DFT results

Formula & Symmetry & System & Theory & Remark & Density of states within about 0.4 eV of the Fermi level [states/eV per atom] \\
\hline
Mg$_{3}$Ag$_{2}$Ga$_{9}$ & C2/m & - & HSE12 & doubtful & 0.216 \\
Hf$_{2}$TaSe$_{3}$Te$_{3}$ & P3m1 & neutral point defect V$_{Hf}$ (next to 6 Te), 36-atom simulation cell & r²SCAN+D3(BJ)-ATM & - & 0.431 \\